DFT results

formula & space group & theory & result \\
\hline
Mg2Pd3O8 & C2/m & r²SCAN & rms displacement of Mg along the a axis at 298 K 0.080 Å; RMS atomic displacement (Mg, b axis, 298 K) 0.074 Å; 298 K rms displacement ⟨u_c²⟩^(1/2) of magnesium atoms 0.083 Å; rms displacement of Pd along the a axis at 298 K 0.069 Å; RMS atomic displacement (Pd, b axis, 298 K) 0.055 Å; 298 K rms displacement ⟨u_c²⟩^(1/2) of palladium atoms 0.057 Å \\
HfMn2 & P63/mmc & r²SCAN & 298 K rms displacement ⟨u_c²⟩^(1/2) of hafnium atoms 0.062 Å; root mean square atomic displacement (Hf, ⊥ c, 298 K) 0.064 Å; 298 K rms displacement ⟨u_c²⟩^(1/2) of manganese atoms 0.073 Å; root mean square atomic displacement (Mn, ⊥ c, 298 K) 0.065 Å \\
CrAlCu$_2$O$_4$ & P-3m1 & r²SCAN+U & 298 K rms displacement ⟨u_c²⟩^(1/2) of copper atoms 0.056 Å; root mean square atomic displacement (Cu, ⊥ c, 298 K) 0.106 Å; 298 K rms displacement ⟨u_c²⟩^(1/2) of aluminum atoms 0.065 Å; root mean square atomic displacement (Al, ⊥ c, 298 K) 0.058 Å; 298 K rms displacement ⟨u_c²⟩^(1/2) of chromium atoms 0.059 Å; root mean square atomic displacement (Cr, ⊥ c, 298 K) 0.057 Å \\
Tm$_2$CuS$_2$O$_{14}$Te$_2$ & P-1 & r²SCAN & rms displacement of Te along the a axis at 298 K 0.070 Å; RMS atomic displacement (Te, b axis, 298 K) 0.080 Å; 298 K rms displacement ⟨u_c²⟩^(1/2) of tellurium atoms 0.078 Å; rms displacement of S along the a axis at 298 K 0.082 Å; RMS atomic displacement (S, b axis, 298 K) 0.077 Å; 298 K rms displacement ⟨u_c²⟩^(1/2) of sulfur atoms 0.077 Å \\